[HSEsol] orthorhombic lanthanum yttrium scandium oxide (LaYSc₂O₆) in Pmn2₁, orthorhombic (remark: doubtful: it includes the strain energy of another functional's geometry): excess enthalpy over a mechanical mixture of Pnma LaScO₃ and Pnma YScO₃ = 8.63 meV per atom